{"formula": "SrAu2ZnGa", "sg": "I-4m2", "xc": "PET-OMat-S (machine-learned potential)", "remark": "without LO-TO splitting", "highest Γ-point phonon frequency [cm⁻¹]": 149}
{"formula": "SrAg2GaS4", "sg": "I-42m", "xc": "PBEsol", "remark": "without LO-TO splitting", "highest Γ-point phonon frequency [cm⁻¹]": 344}
{"formula": "Ga4AlN3P2", "sg": "C2", "xc": "PBEsol", "remark": "without LO-TO splitting", "highest Γ-point phonon frequency [cm⁻¹]": 632}
{"formula": "SrNiCu₂Ga₄", "sg": "R3̄m", "xc": "SevenNet-0 (machine-learned potential)", "remark": "without LO-TO splitting", "highest Γ-point phonon frequency [cm⁻¹]": 215}
{"formula": "La₃Co₂Ga₃", "sg": "C2/m", "xc": "PBEsol", "remark": "without LO-TO splitting", "highest Γ-point phonon frequency [cm⁻¹]": 277}
{"formula": "CoAg3Cu2", "sg": "P3m1", "xc": "EAM (force field)", "remark": "without LO-TO splitting", "highest Γ-point phonon frequency [cm⁻¹]": 251}
{"formula": "AgBiF4", "sg": "I41md", "xc": "PET-MAD-S 1.6 (machine-learned potential)", "remark": "without LO-TO splitting", "highest Γ-point phonon frequency [cm⁻¹]": 473}
{"formula": "Tl₂Se₅", "sg": "C2/m", "xc": "PBEsol", "remark": "without LO-TO splitting", "highest Γ-point phonon frequency [cm⁻¹]": 236}
{"formula": "Zr₂WGe₂", "sg": "P4/mbm", "xc": "PBEsol", "remark": "without LO-TO splitting", "highest Γ-point phonon frequency [cm⁻¹]": 301}
{"formula": "Ta2RuSi2", "sg": "C2/m", "xc": "PBEsol", "remark": "without LO-TO splitting", "highest Γ-point phonon frequency [cm⁻¹]": 497}
{"formula": "Cs₂ThH₂S₄", "sg": "P1̄", "xc": "PBEsol", "remark": "without LO-TO splitting", "highest Γ-point phonon frequency [cm⁻¹]": 2502}
{"formula": "Pt₇Cu₅", "sg": "C2/m", "xc": "PET-OMat-S (machine-learned potential)", "remark": "without LO-TO splitting", "highest Γ-point phonon frequency [cm⁻¹]": 208}
{"formula": "MnCr₂O₈", "sg": "P3̄", "xc": "rVV10", "remark": "without LO-TO splitting", "highest Γ-point phonon frequency [cm⁻¹]": 1009}
{"formula": "Pt5B2", "sg": "C2/c", "xc": "PET-OMat-S (machine-learned potential)", "remark": "without LO-TO splitting", "highest Γ-point phonon frequency [cm⁻¹]": 608}
{"formula": "Ba₃Ag₇In₂", "sg": "R3̄m", "xc": "PBEsol", "remark": "without LO-TO splitting", "highest Γ-point phonon frequency [cm⁻¹]": 159}
{"formula": "Rb2TcBr2I4", "sg": "C2/m", "xc": "PBEsol", "remark": "without LO-TO splitting", "highest Γ-point phonon frequency [cm⁻¹]": 230}
{"formula": "BaPt₂Sb₂", "sg": "C2/m", "xc": "MACE-MPA-0 (machine-learned potential)", "remark": "without LO-TO splitting", "highest Γ-point phonon frequency [cm⁻¹]": 143}
{"formula": "Mg₂Cd₃SeTe₄", "sg": "R3m", "xc": "PBEsol", "remark": "without LO-TO splitting", "highest Γ-point phonon frequency [cm⁻¹]": 298}
{"formula": "FrNa₂AsS₄", "sg": "I4̄2m", "xc": "PBEsol", "remark": "without LO-TO splitting", "highest Γ-point phonon frequency [cm⁻¹]": 397}
{"formula": "Ca5ZnO6", "sg": "C2/m", "xc": "rigid-ion Morse (force field)", "remark": "without LO-TO splitting", "highest Γ-point phonon frequency [cm⁻¹]": 594}
{"formula": "Ga₂SnBi₂", "sg": "I4/mmm", "xc": "r2SCAN", "remark": "without LO-TO splitting", "highest Γ-point phonon frequency [cm⁻¹]": 157}
{"formula": "Ta₂NiAl₃", "sg": "P6₃/mmc", "xc": "EAM (force field)", "remark": "doubtful: it relaxed to a cell whose proportions differ from the given one's by over 8%; without LO-TO splitting", "highest Γ-point phonon frequency [cm⁻¹]": 448}
{"formula": "Fe₃Co₂Ni", "sg": "P4mm", "xc": "PET-OMat-S (machine-learned potential)", "remark": "without LO-TO splitting", "highest Γ-point phonon frequency [cm⁻¹]": 298}
{"formula": "CaCuBi", "sg": "P-62m", "xc": "PBEsol", "remark": "without LO-TO splitting", "highest Γ-point phonon frequency [cm⁻¹]": 248}
{"formula": "BaO₄", "sg": "C2/c", "xc": "PBEsol", "remark": "without LO-TO splitting", "highest Γ-point phonon frequency [cm⁻¹]": 1214}
{"formula": "Au₆AgIn₂", "sg": "P4₂/mnm", "xc": "PBEsol", "remark": "without LO-TO splitting", "highest Γ-point phonon frequency [cm⁻¹]": 148}
{"formula": "Cd₂Hg₂ZnS₅", "sg": "Cm", "xc": "Stillinger-Weber (force field)", "remark": "without LO-TO splitting", "highest Γ-point phonon frequency [cm⁻¹]": 426}
{"formula": "Mg₈PdAu₂", "sg": "Immm", "xc": "PET-OMat-S (machine-learned potential)", "remark": "without LO-TO splitting", "highest Γ-point phonon frequency [cm⁻¹]": 294}
{"formula": "LiTiFePt", "sg": "F-43m", "xc": "PBEsol", "remark": "without LO-TO splitting", "highest Γ-point phonon frequency [cm⁻¹]": 483}
{"formula": "Pt₄Ag₅", "sg": "I4/mmm", "xc": "PET-OMAD-S (machine-learned potential)", "remark": "without LO-TO splitting", "highest Γ-point phonon frequency [cm⁻¹]": 173}
{"formula": "Ni₂Cu₄Al", "sg": "R3m", "xc": "EAM (force field)", "remark": "without LO-TO splitting", "highest Γ-point phonon frequency [cm⁻¹]": 293}
{"formula": "Cd₄HgSe₂Te₃", "sg": "R3m", "xc": "PET-OMat-S (machine-learned potential)", "remark": "without LO-TO splitting", "highest Γ-point phonon frequency [cm⁻¹]": 173}